DFT results

DFT-LDA predicts that TbFeSi (P4/nmm) (compare: mixture) (remark: 4f moments left out) has a maximum local magnetic moment (LDA) of 0.00 Bohr magnetons.
DFT-LDA predicts that tetragonal PrNiRhAs$_{2}$ (P4/nmm) (compare: mixture) (remark: 4f moments left out) has a maximum local magnetic moment (LDA) of 0.00 Bohr magnetons.